DFT results

crystal  space group  system  method  formation energy with Fermi level in mid gap [eV]
orthorhombic MoMg₃N₄  No. 31  nitrogen on the molybdenum site, host decomposition products as atomic reservoirs  r²SCAN with HSE06 band edges  7.92